1. CoNiO2 (P2/m), -2% (010) biaxial strain: PBE length of lattice vector a 2.971 Å, b lattice parameter 2.965 Å, lattice parameter c 4.169 Å, density 6.766 g/cm3, average nearest-neighbor distance 2.084 Å, minimum distance from Co to its nearest neighbors 2.084 Å
2. Li3Ti8O16 (P-4m2), -1.5% uniaxial deformation along [001]: PBEsol length of lattice vector a 5.939 Å, lattice parameter c 8.228 Å, density 3.775 g/cm3, average nearest-neighbor distance 1.962 Å, minimum distance from Ti to its nearest neighbors 1.935 Å, distance from Ti to its farthest first-shell neighbor 2.004 Å